Crystal, Case, Theory, Remark, Initial-state Ga 1s core-level binding energy shift relative to the Ga average in the defect-free film [eV], Initial-state ΔBE(Ga 1s) vs. the same atom without the defect [eV]
a-Ga2O3, "Ga atom (bonded to 4 O; 3.13 Å from the defect) at an O vacancy (charge 0; the missing O was bonded to 3 Ga; nearest metals Ga at 1.1 Å, Ga at 1.7 Å, Ga at 2.6 Å, Ga at 3.1 Å and Ga at 3.5 Å)", r2SCAN, not checked against measurements; a learned potential made the glass; with the core hole its sign may differ, 0.33, 0.20
"indium gallium oxide (amorphous, 1 In per 2 Ga)", "Ga atom (bonded to 6 O; 3.72 Å from the defect) at an O vacancy (charge 0; the missing O was bonded to 2 In and 1 Ga; nearest metals Ga at 1.6 Å, In at 1.9 Å, In at 2.4 Å, Ga at 3.0 Å and Ga at 3.4 Å)", r2SCAN, not checked against measurements; a learned potential made the glass; with the core hole its sign may differ, -0.24, 0.17